Simulation summary

LDA run on Y3Ag2Si4 in C2/m, neutral silicon self-interstitial, supercell of 27 atoms finished: density of states N(E) averaged over approximately EF ± 0.4 eV = 0.344 states/eV per atom
HSE06 run on Nb5Cr in Cmmm, (010) surface plane, 6.7 Å thin film (remark: doubtful) finished: density of states N(E) averaged over approximately EF ± 0.2 eV = 0.877 states/eV per atom
PET-OMat-S (machine-learned potential) run on Co6Ga5Ge in Cmmm finished: isotropic shear modulus μ (Hill approximation) = 44.62 GPa, Hill Young's modulus EH = 122.8 GPa, νH = 0.376, polycrystalline longitudinal sound velocity = 5.028 km s⁻¹, transverse sound velocity vt of the polycrystalline aggregate = 2.238 km s⁻¹, θD^el = 328.1 K
RS-DDH run on δ′-SrSiO3 in P21/c, H substituting for O (site 3 of 6), 1 in 24 (remark: doubtful) finished: calculated largest energy gap near the Fermi level = 4.203 eV
r2SCAN run on Y2RuPt3Ga4 in P-4m2, neutral yttrium self-interstitial, supercell of 30 atoms finished: density of states N(E) averaged over approximately EF ± 0.4 eV = 0.410 states/eV per atom
HSE06 run on NiNbGe2 in P4/nmm, neutral Nb interstitial, 32-atom cell (remark: doubtful) finished: total magnetization of the cell = 3.36 μB
PBEsol run on Mn2Fe3Al3 in Immm, (010) surface plane, 3.9 Å thin film (remark: doubtful) finished: density of states N(E) averaged over approximately EF ± 0.2 eV = 1.054 states/eV per atom, spin polarisation near the Fermi level = -27.72 %, maximum local spin moment = 2.272 μB
HSE06 run on CsLaIn2I6 in R3 finished: formation energy per atom = -1.3 eV per atom
r2SCAN run on L12 Pt3Sn in Pm-3m, lithium-for-tin substitution, site fraction 1/8 finished: a-axis length = 4.004 Å, avg. dopant–NN distance (12 neighbors) = 2.786 Å, relative change in volume per atom = -1.555 %
mBEEF run on Sn2Ge2SSe7 in P3m1, neutral tin self-interstitial, supercell size: 36 atoms, reference: pure elements (remark: doubtful: it includes the strain energy of another functional's geometry) finished: E_f = 1.1 eV
HSE06 run on CoAgCu2 in R3m, (11-20) surface plane, 7.8 Å thin film (remark: doubtful: it includes the strain energy of another functional's geometry) finished: surface energy = 1.0 J/m2
PBEsol run on BaAu2O2 in I41/amd, neutral O interstitial, 30-atom cell, from the pure elements finished: E_f = 0.0 eV